Calculations on a Si₂Ge≡Ge• centre near the SiO₂/relaxed Si₀.₂₅Ge₀.₇₅(001) interface (0.9 Å into the Si0.25Ge0.75 from interface 1, total charge 0, reaction: Ge-H + H′2 → Ge-H′ + HH′) with r2SCAN+rVV10 (remark: one path at one site in one model; the products have a lower arrangement; the same calculation in HSE06 missed its lab check) yield a reverse barrier of 2.26 eV and a reaction energy (final less initial state) of 0.72 eV.
With r2SCAN+rVV10, we obtain for the ligand transfer O* + PCl3 → O-PCl2* + Cl*, which hands Cl to a top Ti atom (originally bonded to 5 O) on clean rutile TiO₂(110) surface (1.15 nm² cell) (remark: not checked against measurements; a higher saddle may lie on the way; a lower path may exist; a spin crossing wasn't calculated; its electronic state is in doubt; other bonds change too; sensitive to the slab's thickness; the saddle covers only a later part of the step; the saddle covers only part of the step) a reverse barrier of 0.66 eV.
Calculations on the reaction NH3(g) + CH3* → NH2* + CH4(g) (exchange with a surface group; the molecule's H atom bonds to the surface group's C atom, and the rest of the molecule stays on the surface) at a surface Ga atom on otherwise clean GaN(10-10), strained by −1.5% in its plane (a neighbouring N bears H, 1.28 nm² cell) with ωB97M-V//r2SCAN+rVV10 (remark: not checked against measurements; a higher saddle may lie on the way; the barrier may be largely the molecule's release from another site; the saddle covers only a later part of the step; the saddle covers only part of the step) yield a reverse barrier (from the adsorbed products) of 0.73 eV.
Calculations on the etch step (*Si)SiBr3 + Br(g) → *Si• + SiBr4(g) (Br• breaking the last Si-Si back bond; once the site has reacted with 2 HBr) on H-terminated Si(111) with one H per top-layer Si atom (1.15 nm² cell) with RPBE//r2SCAN+rVV10 (remark: r2SCAN+rVV10 missed its lab check on barriers; its electronic state is in doubt; semilocal DFT tends to lower or remove radicals' barriers; the path was followed in a higher electronic state) yield a reverse barrier (from the adsorbed products) of 3.11 eV.
Calculations on the etch step (*Ge)(*GeH)Ge(OH)2 + H2O(g) + H2O(g) → (*Ge)Ge(OH)3 + *GeH2 + H2O(g) (H2O breaking the Ge-Ge chain bond, with a second H2O as the proton's relay; once the site has reacted with 1 H2O) on Ge(110) surface with each topmost Ge atom bonded to one H atom (1.36 nm² cell) with r2SCAN+rVV10 (remark: this method missed its lab check on barriers; a higher saddle may lie on the way; the saddle covers only a later part of the step; the saddle covers only part of the step) yield a reverse barrier (from the adsorbed products) of 0.68 eV.
With HISS, we obtain for a Si DB with three C nearest neighbours near the interface of SiO₂/4H-SiC, polar faces (0.8 Å into the 4H-SiC from interface 1, the Si face, (0001), of 4H-SiC against SiO2, total charge -1, reaction: Si-H → bare Si + H in a nearby bond) (remark: one path at one site in one model; the climb out of an intermediate well exceeds this barrier; more than one step, with one saddle converged; the same calculation in HSE06 missed its lab check) a reverse barrier of 0.17 eV.
Calculations on the reaction O-SiH2(NEt2)* + N2H4 → O-SiH2(NHNH2)* + HNEt2 (co-reactant's ligand exchange; following O-H* + SiH2(NEt2)2 → O-SiH2(NEt2)* + HNEt2; the grafted Si is bonded to one O of the surface) on (101)-oriented alpha-cristobalite SiO₂ with a silanol number of 4.9 OH/nm2 (all single silanols) (1.63 nm² cell) with HSE06-D3(BJ)//r2SCAN+rVV10 (remark: r2SCAN+rVV10 missed its lab check on barriers; a higher saddle may lie on the way; the by-product is still bonded) yield a reverse barrier (from the adsorbed products) of 0.06 eV.
Calculations on the etch step (*Ge)2GeCl2 → the surface without it + GeCl2(g) (GeCl2 leaving; once the site has reacted with 1 Cl2) on Cl-terminated Si₀.₅Ge₀.₅(100)-(2×1) surface with one Cl per dimer atom (at a site where one Ge atom starts bonded to Cl at 2.14, Cl at 2.25, Ge at 2.43, Ge at 2.53 Å, 1.22 nm² cell) with RPBE//r2SCAN+rVV10 (remark: r2SCAN+rVV10 missed its lab check on barriers; a lower path may exist; includes the strain of a crowded layer; one random arrangement of the alloy) yield a reverse barrier (from the adsorbed products) of 1.42 eV.